Computed values

compound	system	functional	remark	change in adsorption energy from the clean surface (positive if weaker) [eV]
Mo((CH3)3CN)2Cl2 adsorbed on Mo(110) precovered with 11.4 H per nm²	A = 1.75 nm²	optB88-vdW//rev-vdW-DF2	the same calculation in rev-vdW-DF2 missed its lab check on clean surfaces; an adsorbed state may be short-lived; it may split as it lands	1.29